Computed values

crystal	symmetry	case	method	remark	result
4H-SiC	P63mc	Cl on C's site next to a vacancy of C, on the hexagonal site of C and the hexagonal site of C, net spin 1 μB at charge 0 and 0 μB at charge -1	HSE06	such barriers missed their lab check, and real ones can be far lower	classical capture barrier from the configuration-coordinate curves (electron capture at charge 0) 0.01 eV; Marcus capture barrier (electron capture at charge 0) 0.01 eV
amorphous oxide of In and Zn in the atomic ratio 1:1	-	In atom (bonded to 5 O; 3.59 Å from the defect) at an O vacancy (charge +2; the missing O was bonded to 4 In; nearest metals In at 1.8 Å, In at 2.3 Å, In at 2.7 Å, In at 2.7 Å and In at 3.4 Å)	HSE06 on r2SCAN geometries	such values missed their lab check, which had only other elements; a learned potential made the glass; the structure isn't a minimum in HSE06; includes a lasting rearrangement of the glass	quadrupole coupling C_Q of ¹¹⁵In 197 MHz
aqueous reaction H3PO4 + Si(OH)3(OSi(OH)2(NHSiH3)) → SiH3(NH2) + Si(OH)2(OSi(OH)3)(OP(O)(OH)2)	-	undissociated species, c = 1 mol/L, pure H2O as implicit solvent only	ωB97M-V/C-PCM//B3LYP-D4	checked against only a few measurements	Gibbs energy of reaction at 25 °C -47.7 kJ/mol
[GaF4(H2O)2]⁻(aq)	-	singlet octahedral complex	B3LYP-D4/C-PCM with no outer waters	-	O-H bond length of the most positive H 0.972 Å; zero-point energy 148.3 kJ/mol; coordination number of Ga 6
In-Ga-Zn oxide (amorphous, 1:3:2 metal atomic ratio)	-	Ga atom (bonded to 4 O; 3.09 Å from the defect) at an O vacancy holding one H (charge -1; as H on metal; the missing O was bonded to 1 In, 1 Ga and 1 Zn; nearest metals Zn at 1.5 Å, Ga at 1.6 Å, In at 2.4 Å, Ga at 3.1 Å and Zn at 3.3 Å)	r2SCAN	such values missed their lab check; a learned potential made the glass; the structure isn't a minimum in HSE06; metals trap two of the electrons, and in HSE06 such forms are almost never as stable as charge +1	quadrupole coupling C_Q of ⁷¹Ga 15.8 MHz; field-gradient asymmetry η 0.61
alpha-Al2O3	-	point defect Pd_Al, total magnetic moment 0 μB for q = +1 and 1 μB for q = 0	HSE06	-	mass-weighted displacement ΔQ between the charge states (+1/0) 1.37 amu^½ Å; largest displacement of an atom between the charge states (+1/0) 0.15 Å
CrB-type ScSi	Cmcm, #63	-	HSE06	not checked against measurements	ballistic conductance per area (across the (111) plane) 0.613 ×10¹⁵ S/m²; ballistic conductance per area (mean over all planes) 0.506 ×10¹⁵ S/m²
low-cristobalite SiO2 (101) facet terminated by single silanols at 4.9/nm²	-	Si atom (in a molecule with no bond to the surface; bonded to 2 H and 2 N) of intact adsorbed SiH2(NEt2)2, at a coverage of 0.61/nm²	PBEsol ΔSCF on r2SCAN+rVV10 geometries	its lab check passed, but had no case like this	core-level Si 2p3/2 binding energy (from the vacuum level of the adsorbate-free surface, calibrated to one measured line) 106.50 eV; core-level Si 2p3/2 binding-energy shift (relative to the substrate's own line) -1.90 eV
In-Ga-Zn oxide (amorphous, 2:1:1 metal atomic ratio)	-	O atom (bonded to 1 In, 1 Ga and 2 Zn at 1.92 to 2.14 Å), non-defective cell, melt-quench realization 5	r2SCAN with semicore states	such values missed their lab check; a learned potential made the glass	quadrupole coupling C_Q of ¹⁷O -3.36 MHz
Si	-	C_i-H_i pair, charge +1, Cs symmetry, local vibrational mode: the 7th highest of 7, mostly of atoms other than the defect's H and C	r2SCAN	-	share of the mode's kinetic energy (on a nearby Si, the 3rd highest in share of 4 such) 0.06; share of the mode's kinetic energy (on a nearby Si, the 4th highest in share of 4 such) 0.04
isolated system of one neutral antimony atom and one neutral iodine atom	-	lowest-energy electronic state found	scalar-relativistic r2SCAN	-	highest occupied orbital energy (1.4 Å apart) -3.80 eV; highest occupied orbital energy (1.5 Å apart) -3.91 eV; highest occupied orbital energy (1.6 Å apart) -4.01 eV; highest occupied orbital energy (1.8 Å apart) -4.25 eV; highest occupied orbital energy (2 Å apart) -4.52 eV; highest occupied orbital energy (2.2 Å apart) -4.82 eV
the gas-phase dissociative ionization e⁻ + AlMe(NMe2)2 → Al(NMe2)2⁺ + CH3 + 2 e⁻	-	-	PBE0-D3(BJ)//ωB97X-D3(BJ)	not checked against measurements	thermochemical threshold energy at 0 K 9.83 eV
gas-phase dissociation MoCp(OMe)⁺ → Mo(OMe)⁺ + Cp	-	-	ωB97M-V//ωB97X-D3(BJ)	not checked against measurements	dissociation energy at 0 K 5.31 eV
the gas-phase dissociative electron attachment e⁻ + AlH2(OEt) → AlH(OEt) + H⁻	-	-	r2SCAN-D4//ωB97X-D3(BJ)	not checked against measurements	thermochemical threshold energy at 0 K 2.72 eV
amorphous InGaZnO4 of low density (5.53 g/cm³)	-	O atom (bonded to 1 In, 1 Ga and 1 Zn; 3.13 Å from the defect) at an O vacancy holding two H (charge +2; as one H on metal and a hydroxyl; the missing O was bonded to 2 In, 1 Ga and 1 Zn; nearest metals Ga at 1.7 Å, Zn at 2.0 Å, In at 2.6 Å, In at 2.9 Å and Ga at 3.1 Å)	LAK on r2SCAN geometries	such values missed their lab check; a learned potential made the glass	quadrupole coupling C_Q of ¹⁷O 5.33 MHz
an antiparallel bilayer of BN sliding from Ab Ba to Ab Cb stacking	-	sites lettered from the bottom, anions in capitals	rev-vdW-DF2	not checked against measurements; sensitive to the choice of valence shells	interlayer binding energy (in Ab Ba stacking) 19.94 meV/Å²; sliding barrier (out of Ab Ba stacking) 5.48 meV per unit cell; sliding barrier per area (out of Ab Ba stacking) 1.005 meV/Å²; sliding barrier (out of Ab Cb stacking) 1.62 meV per unit cell; peak interlayer shear stress (out of Ab Ba stacking) 291 MPa
initially bare Mo(100), after adsorbing 5.1 N per nm²	-	reaction NH3(g) → N(surface) + 3/2 H2(g), 0.79 nm² cell	RPBE//r2SCAN+rVV10	r2SCAN+rVV10 missed its lab check; r2SCAN+rVV10's magnetism here may be an artefact	mean reaction energy (from zero up to this coverage) -1.33 eV
an interstitial N2 molecule in amorphous In-Zn oxide (In:Zn = 5:1)	-	at a site beside a void where it rests at charge 0 as an N2 molecule, with N bonded to no metal, and N bonded to no metal, Fermi level at the conduction band minimum, against N2 gas	HISS	a learned potential made the glass; not checked against measurements; without dispersion; one site in one model	formation energy (charge 0) 1.45 eV
gas-phase ion-pair formation e⁻ + ZrF4(SMe2) → ZrF3(SMe2)⁺ + F⁻ + e⁻	-	-	r2SCAN-D4//ωB97X-D3(BJ)	not checked against measurements	thermochemical threshold energy at 0 K 9.23 eV
monoclinic HfO2	-	Y_Hf-v_O pair, charge 0, spin 1/2, on the O site with 3 Hf at a mean 2.08 Å, about C1 symmetry, nucleus: Hf with 6 O at 2.04 to 2.23 Å, 3.45 Å from the atom with the most spin	PBEsol on HSE06 geometries	-	net spin on the atom (in its Voronoi cell) 0.203 electrons
gaseous GaH2(OiPr)	-	-	PBE0-D3(BJ)	-	shortest Ga-H distance (centre to ligand) 1.540 Å; longest Ga-H distance (centre to ligand) 1.550 Å; Ga-O distance (centre to ligand) 1.774 Å; intrinsic atomic orbital charge on the central Ga 0.74 e; Bader charge on the central Ga 1.38 e
Al7BN8	Cm, #8	point defect Y_B, ordered compound, μi set to the pure elements	r2SCAN with HSE06 band edges	not converged with the cell's size; not checked against measurements	formation energy with Fermi level in mid gap -2.21 eV; most stable charge with Fermi level in mid gap 0.00 e
the gas-phase dissociative electron attachment e⁻ + SbOF3 → SbOF2⁻ + F	-	-	B2GP-PLYP-D3(BJ)//ωB97X-D3(BJ)	not checked against measurements	thermochemical threshold energy at 0 K -0.21 eV
the reaction Ru(CH3)Cp(CO)2(g) + 7 O2(g) → Ru(s) + 8 CO2(g) + 4 H2(g)	-	-	ωB97M(2) with measured sublimation enthalpies	the same calculation in ωB97M-V missed its lab check	reaction enthalpy at 298 K -29.68 eV
isolated system of one neutral magnesium atom and one neutral zirconium atom	-	lowest-energy electronic solution found, vs. two non-interacting atoms	scalar-relativistic MP2	not checked against measurements	interaction energy (1.2 Å apart) 46.01 eV; interaction energy (1.3 Å apart) 31.60 eV; interaction energy (1.4 Å apart) 21.85 eV; interaction energy (1.5 Å apart) 15.10 eV; interaction energy (1.6 Å apart) 10.66 eV; interaction energy (1.8 Å apart) 5.690 eV
gaseous Ir(EtCp)2	-	name: bis(ethylcyclopentadienyl)iridium	binary-encounter-Bethe (BEB) theory on Hartree-Fock orbitals with an ωB97M-V threshold	not checked against measurements; Hartree-Fock's electronic state may differ from DFT's	peak total electron-impact ionization cross section 39.1 Å²; electron energy at the peak of the ionization cross section 73 eV
reaction Sc(N(CH3)2)3* → Sc(N(CH3)2)2* + N(CH3)2* on Al/Sc-terminated Al3Sc(111)	-	-	r2SCAN+rVV10//rev-vdW-DF2	the same calculation in rev-vdW-DF2 missed its lab check	activation barrier from the adsorbed reactant 0.74 eV; energy of the transition state relative to the gas-phase reactant -2.19 eV
hydrogen-passivated silicon (001) 2×1 surface having SB steps without rebonded edge atoms	-	reaction H* + H* → H2(g) (recombinative desorption) at two neighbouring atoms of a step's edge (Si-H and Ge-H), surface supercell of 4.73 nm²	rev-vdW-DF2//r2SCAN+rVV10	not checked against measurements; a state with two lone dangling bonds may have a lower, spin-polarized form; its electronic state is in doubt	reaction energy (to the separated products) 1.94 eV
tetragonal polymorph of HfO2 (P42/nmc) with 6.25% of its cation sites taken by Y and 6.25% by Ta	-	εxx = εyy = -2% referred to the polar phase's (001) plane, this phase's own lowest-energy orientation, one SQS realization, Hf28Y2Ta2O64	LDA	not checked against measurements; the tetragonal cell is distorted, and is tetragonal only on average	mean optical permittivity 5.16
surface reaction MoO2Br2* + SiH3* ⟶ MoO2Br* + SiH3Br* on the Si-terminated tetragonal MoSi2(112) slab	-	-	optB88-vdW//rev-vdW-DF2	this method puts whole depositions too far uphill; the surface itself rearranges	reaction energy (each species adsorbed separately) 0.21 eV
a C dangling bond (backed by three Si) with added SH near the interface of SiO2 on the polar faces of 4H-SiC	-	0.9 Å into the 4H-SiC from interface 2, the C face, (000-1), of 4H-SiC against SiO2	r2SCAN	one site in one model; the site was built around H, so may be tight; a lower structure may be missing; not checked against measurements	passivation reaction energy (negative if exothermic) exchanging atoms with orthorhombic S8 and H2 molecules (Fermi level at mid-gap of 4H-SiC) -0.28 eV; passivation reaction energy (negative if exothermic) from H2S, releasing 1/2 H2 (Fermi level at mid-gap of 4H-SiC) 0.00 eV
gas-phase reaction MoOCl4 + Si(CH3)(OSiH3)3 → MoO(CH3)Cl3 + SiCl(OSiH3)3	-	second reactant: a molecular model of a methyl; surface modeled: a low-k organosilicate	transition-state theory with Eckart tunneling on PW6B95-D3(BJ)//ωB97X-D3(BJ)	not checked against measurements	log10 of the rate constant in cm³ molecule⁻¹ s⁻¹ (100 °C, high-pressure limit) -39.1; log10 of the rate constant in cm³ molecule⁻¹ s⁻¹ (200 °C, high-pressure limit) -34.3; log10 of the rate constant in cm³ molecule⁻¹ s⁻¹ (300 °C, high-pressure limit) -31.2; log10 of the rate constant in cm³ molecule⁻¹ s⁻¹ (400 °C, high-pressure limit) -28.9